First-principles data

| compound | symmetry | functional | remark | enthalpy of formation [eV/atom] | lab value |
|---|---|---|---|---|---|
| ordered Ba0.5Sr0.5Sc2O4 | P1, triclinic | DFT-PBEsol | - | -3.25 | - |
| ordered Mg0.75Zn0.25Se0.75Te0.25 | Pm, monoclinic | MACE-MPA-0 (machine-learned potential) | - | -1.05 | - |
| CsGdO2 | P63/mmc, hexagonal | DFT-HSE06 | doubtful: it includes the strain energy of another functional's geometry | -2.65 | - |
| ScTiSnN | P-6m2 | DFT-PBEsol | - | -1.32 | - |
| Cu2CdSnS2Se2 | Pc, monoclinic | DFT-PBEsol | - | -0.39 | - |
| Sr3Ag2Zn2P4 | P-3m1, trigonal | DFT-PBEsol | - | -0.73 | - |
| SiS2 | P63/mmc | r2SCAN+D3(BJ) | - | -0.24 | SiS2 (Ibam): formation enthalpy -250.6 kJ/mol (298 K) |
| CaZn5O6 | P3m1, trigonal | LAK | doubtful: it includes the strain energy of another functional's geometry | -1.96 | - |